r²SCAN gives a Ga atom (bonded to 5 O at 1.84 to 2.15 Å) (the lower in coupling of 2 such) in amorphous InGaZnO4 generated with a cooling rate of 270 K/ps (defect-free, quenched sample 3) (remark: such values missed their lab check; a learned potential made the glass) a quadrupole coupling C_Q of ⁷¹Ga of -16.3 MHz and a field-gradient asymmetry η of 0.31.